Compound  System  Functional  Remark  Valence-band offset shift Δ[E$_v$(HfSe$_2$) − E$_v$(polar layer)] [eV]  Change in ΔE$_C$ (E$_C$ of HfSe$_2$ minus E$_C$ of the polar layer) [eV]  Average ESP shift at HfSe$_2$ sites relative to polar-layer sites [V]
monolayer HfSe2 on a polar monolayer of CuBiP2Se6  √3×√3 on 1×1 cells, rotated by 30°, the polar layer strained to fit, as the polar layer's dipole switches from away from HfSe2 to toward it  HSE06 on r²SCAN+rVV10 geometries  not checked against measurements  -0.272  -0.282  0.281